crystal & case & method & remark & result \\
\hline
amorphous In-Ga-Zn oxide (In:Ga:Zn = 2:3:1) & O atom (of a hydroxyl; neighbours Zn at 2.08 Å (which has 5 O), In at 2.23 Å (6 O), In at 2.28 Å (7 O); H at 0.973 Å; 0.97 Å from the defect) at interstitial H (charge +1; as a hydroxyl; nearest metals Zn at 2.5 Å, In at 2.7 Å, Zn at 2.7 Å, In at 2.8 Å and Ga at 3.1 Å), 1 eV broadening, energy scale calibrated to ZnO's measured peak & LAK with a full core hole on r²SCAN geometries & such values missed their lab check; a learned potential made the glass; includes a lasting rearrangement of the glass & O K-edge onset energy (σ = 0.25 Mb) 533.39 eV; centre of gravity of the oxygen K-edge X-ray absorption spectrum over 528–548 eV 539.19 eV; position of the 1st of 2 absorption peaks at the O K edge 536.8 eV; position of the 2nd of 2 oxygen K-edge absorption peaks 543.2 eV \\
a-InGaZnO$_{4}$ (low density, 5.53 g/cc) & O atom (neighbours Ga at 1.83 Å (which has 4 O), Ga at 1.89 Å (4 O), In at 2.20 Å (6 O)), pristine, quenched model 5, 1 eV broadening, energies calibrated against the measured ZnO peak & LAK with a full core hole on r²SCAN geometries & such values missed their lab check; a learned potential made the glass & O K-edge onset energy (σ = 0.25 Mb) 532.45 eV; centre of gravity of the oxygen K-edge X-ray absorption spectrum over 528–548 eV 538.36 eV; O K-edge absorption peak energy (single peak) 534.2 eV \\
amorphous In-Ga-Zn-O (In:Ga:Zn = 1:4:1) & O atom (neighbours Ga at 1.83 Å (which has 4 O), Ga at 1.85 Å (4 O), In at 2.24 Å (5 O); 2.34 Å from the defect) at an O vacancy (charge +2; the missing O was bonded to 2 Ga and 1 Zn; nearest metals Ga at 2.1 Å, Ga at 2.4 Å, Ga at 2.8 Å, Ga at 3.0 Å and Zn at 3.2 Å), broadening width 1 eV, energies corrected to reproduce the experimental peak in ZnO & LAK with a full core hole on r²SCAN geometries & such values missed their lab check; a learned potential made the glass & O K-edge onset energy (σ = 0.25 Mb) 532.28 eV; centre of gravity of the oxygen K-edge X-ray absorption spectrum over 528–548 eV 538.25 eV; position of the 1st of 2 absorption peaks at the O K edge 533.4 eV; position of the 2nd of 2 oxygen K-edge absorption peaks 537.6 eV \\
amorphous Ga-Zn-O with Ga:Zn = 1:5 & O atom (neighbours Ga at 1.90 Å (which has 4 O), Ga at 2.02 Å (5 O), Zn at 2.06 Å (4 O), Zn at 2.12 Å (4 O); 3.36 Å from the defect) at an O vacancy (charge +2; the missing O was bonded to 1 Ga and 2 Zn; nearest metals Zn at 1.8 Å, Zn at 1.8 Å, Ga at 2.9 Å, Zn at 3.1 Å and Zn at 3.5 Å), broadening width 1 eV, energies corrected to reproduce the experimental peak in ZnO & LAK with a full core hole on r²SCAN geometries & such values missed their lab check; a learned potential made the glass & O K-edge onset energy (σ = 0.25 Mb) 532.06 eV; centre of gravity of the oxygen K-edge X-ray absorption spectrum over 528–548 eV 538.54 eV; position of the 1st of 3 absorption peaks at the O K edge 533.8 eV; position of the 2nd of 3 oxygen K-edge absorption peaks 536.9 eV; E$_{peak}$ (O K-edge absorption, peak 3 of 3) 539.4 eV \\